DFT results

[r2SCAN] Mg₃WO₆ (space group P2₁/c, no. 14), (010) face, 10.6 Å film: ionization energy = 6.02 eV
[r²SCAN+rVV10] ZrCoSi (space group Pnma, no. 62), Ti substitutional on Zr (Ti_Zr), 1 in 8: density of states within about 0.4 eV of the Fermi level = 0.657 states/eV per atom
[PBEsol] LaCuSTe (space group P2₁/c, no. 14): energy of formation = -1.33 eV/atom
[HSEsol+SOC] LaRhSi2 (space group P21/m), (100) surface, 8.8 Å film: density of states within about 0.2 eV of the Fermi level = 0.349 states/eV per atom
[HSE06] Na2UO4 (space group Pbam), N substituting for O (5-fold site), 6.25% N (remark: doubtful): calculated widest gap near the Fermi level = 1.916 eV
[PBEsol] ScAgZn₂ (space group Fm-3m, no. 225), (110) face, 9.0 Å film: surface energy = 1.33 J/m2
[HISS] Bi₃NbO₇ (space group C222₁, no. 20), neutral O vacancy (V_O) (site 3 of 5), 44-atom cell: calculated gap between filled and empty levels = 1.571 eV
[PBEsol] Ru₂Rh₃CoAl₆ (space group I4/mmm, no. 139) (remark: doubtful): density of states within about 0.4 eV of the Fermi level = 0.299 states/eV per atom
[HSEsol] LaNiBi (space group F-43m, no. 216), (110) face, 7.0 Å film: calculated band gap = 0.25 eV
[LDA] KZrSe₂F (space group P2₁/m, no. 11), (010) face, 5.7 Å film: ionization energy = 4.94 eV
[SCAN+rVV10] CaPd₃V₄O₁₂ (space group Im-3, no. 204), Ta substitutional on vanadium (Ta_V), 1 in 8: density of states within about 0.4 eV of the Fermi level = 0.358 states/eV per atom, spin polarisation near the Fermi level = 80.55 %, net spin moment of the cell = 8 μB, largest spin moment on one atom = 1.245 μB
[MACE-MPA-0 (machine-learned potential)] Bi2InSbTe6 (space group Imm2): volume = 33.6 Å³/atom